First-principles data

Calculations on the aqueous TaO(OH)2-OTaO(OH)2 + HF + H3O⁺ reaction (Ta–O cleavage, Ta2O5 cluster model) (3 further explicit waters, etchant at 1 mol/L, its parts already together, a path on which the metal first binds the new group) with ωB97M-V/C-PCM//B3LYP-D4 (remark: this method missed its lab check; includes the metal's uptake of water; the metal may hold too few waters; forms with a further bridge, which can be much lower, were left out) yield a Gibbs free energy of the product complex relative to the separated reactants at 25 °C of -127.2 kJ mol⁻¹. With HSE06, we obtain for C on Si's site in alpha-quartz SiO2 [P3221] (with the pure elements as reservoirs) (remark: not checked against measurements) a formation energy with the Fermi level at midgap of 6.67 eV, a thermodynamically stable charge state at EF = E_VBM + Eg/2 of 0.00 e, a defect formation energy of the +2 charge state for EF at the valence band edge of 5.02 eV, a defect formation energy of the +1 charge state for EF at the valence band edge of 5.79 eV, a defect formation energy of the 0 charge state for EF at the valence band edge of 6.67 eV and a defect formation energy of the -2 charge state for EF at the valence band edge of 21.32 eV. Calculations on a shorted capacitor of polar (Pca21) Hf0.5Zr0.5O2 (001) between Ir(110) electrodes (8 cation planes thick, ordered alloy, fcc Ir strained to fit the film, abrupt single-domain model, polarization counted from cubic fluorite, polarized from bottom to top, with one O vacancy in the outermost layer at the bottom interface, one per 79 Å², neutral cell, planes counted from the interface that the polarization points away from) with r2SCAN+rVV10 (remark: not checked against measurements) yield an out-of-plane polar offset Δz(cation–anion) at cation plane 2 of 0.30 Å, an out-of-plane polar offset Δz(cation–anion) at cation plane 3 of 0.31 Å, an out-of-plane polar offset Δz(cation–anion) at cation plane 4 of 0.31 Å, an out-of-plane polar offset Δz(cation–anion) at cation plane 5 of 0.31 Å, an out-of-plane polar offset Δz(cation–anion) at cation plane 6 of 0.32 Å and an out-of-plane polar offset Δz(cation–anion) at cation plane 7 of 0.33 Å. Calculations on Al–Ti vacancy pair in Al2Ti [Cmmm] (with the a axis shorter than b) with r2SCAN (remark: not checked against measurements; a lower path may exist; uses lower magnetic states in which it wasn't relaxed) yield an activation volume of migration along the c axis of 2.5 Å3, a ν* (Vineyard), ∥ c of 16 THz and a magnitude of the imaginary frequency at the saddle point along c of 2.5 THz.